Calculated properties

[r²SCAN] V6CrGa (Pm-3), substitutional In on the Ga site, sublattice concentration 1/4: lattice constant a = 4.738 Å, mean distance from the doped site to its 12 nearest neighbours = 2.723 Å, change in volume per atom = 1.537 %
[r2SCAN+D4] Hg2Zn3Se4Te (010) surface (R3m), t_film = 8.4 Å: ionization energy = 5.66 eV
[r²SCAN] PbVO3Cl (001) surface (Pnma), t_film = 7.1 Å: surface energy = 0.25 J/m2
[BEEF-vdW] NbRuCu (I4mm): density of states within about 0.2 eV of the Fermi level = 0.749 states/eV per atom, mean Fermi velocity = 2.073 10⁵ m/s
[GGA-PBEsol] ZrAg2In (110) surface (P4mm), t_film = 6.8 Å: density of states within about 0.2 eV of the Fermi level = 0.642 states/eV per atom
[mBEEF] ZrPS (P4/nmm), (100) surface, 8.9 Å film (remark: doubtful: it includes the strain energy of another functional's geometry): surface energy = 1.02 J/m2
[PET-MAD-S 1.6 (machine-learned potential)] Nb3N (100) surface (Pnma), t_film = 11.0 Å: surface energy = 2.46 J/m2
[LAK] Sc4Ir2Au (R-3m), substitutional Hf on the Sc site (11-fold site), sublattice concentration 1/16: density of states within about 0.4 eV of the Fermi level = 0.478 states/eV per atom